First-principles data

LDA predicts that Y3ScO6 (R-3) has a theoretical band gap of 4.48 eV. HSE06 predicts that In2Ga3P4Sb (R3m) has a theoretical band gap of 0.34 eV. HSE06 predicts that BaAl2Ti2O8 (P-3) has a theoretical band gap of 6.55 eV. BLYP gives TiCu7 (P-6m2) a theoretical band gap of 0.00 eV. M06-HF gives orthorhombic Bi2Se3 (Pnma) a theoretical band gap of 5.97 eV. As measured, Bi2Se3 (rhombohedral, R-3m) has a band gap of 0.3 eV (single crystal). MN15-L predicts that Sc2FeIr (P4/mmm) has a theoretical band gap of 0.00 eV. HSE06 gives Mg2VPN4 (Fmm2) (remark: doubtful) a theoretical band gap of 1.39 eV. r2SCAN predicts that GaAl4N2P3 (R3m) (-1.6% biaxial strain in the (10-10) plane) (remark: doubtful: the gap is so narrow that the bands may be crossed or inverted) has a theoretical band gap of 0.02 eV. TASK predicts that Ga4Se3S (P63mc) (at 6 GPa) has a theoretical band gap of 1.68 eV. HSE06 gives WRh2Al3 (P4/mmm) a theoretical band gap of 0.00 eV. HISS predicts that Pt8Cu (I4/mmm) has a theoretical band gap of 0.00 eV. PBEsol gives CdB2O4 (I4/m) (ε_[001] = -2.4%, uniaxial) a theoretical band gap of 2.61 eV. DSH gives ZnGaNO (Pca21) a theoretical band gap of 3.14 eV. SCAN+rVV10 predicts that Co9AgCu2 (P-1) (under biaxial strain of -1.5% in the (001) plane) has a theoretical band gap of 0.00 eV. HSE06@PBE predicts that GeSi13 (Cm) (pressure: 1.5 GPa) has a theoretical band gap of 1.09 eV. PBEsol predicts that Ir3Pb4 (R-3m) has a theoretical band gap of 0.00 eV.